Q: What does ωB97M-V//ωB97X-D3(BJ) give for the gas-phase abstraction Mo((CH3)3CN)2Cl2 + SiH3 → Mo((CH3)3CN)2Cl + SiH3Cl (remark: this method missed its lab check on activation energies)?
A: The ΔH‡ (298 K, doublet path, vs. separated reactants) is -46.2 kJ/mol.